DFT results

According to HSE06, Er4Hf3O12 (P-1) (remark: 4f levels left out) has a theoretical least direct gap of 6.29 eV.
According to HSE06, BrCsF2 (P4/mmm) has a theoretical least direct gap of 4.21 eV.
At the HSE06 level, Bi2GaO6Sc (R3) shows a theoretical least direct gap of 4.45 eV and a density of 8.00 g/cm³.
At the HSE06 level, Ba2Bi2K4O (I4/mmm) shows a theoretical least direct gap of 1.28 eV and a theoretical band gap with spin-orbit coupling of 0.75 eV.